First-principles data

## GaN(0001) with 3/4 ML of F (1 ML = one per top-layer Ga atom), surface Ga atom (bonded to 3 N and F; 1.8 Å below the surface's top heavy atom; one of 6 alike)
PBEsol ΔSCF on r²SCAN+rVV10 geometries results
remark: its lab check passed, but had no case like this; the slab has an unscreened polarization field; the slab's own field lowers the top's lines by roughly 0.2 eV against the substrate's
core-level Ga 2p3/2 binding-energy shift (relative to the substrate's own line): 0.38 eV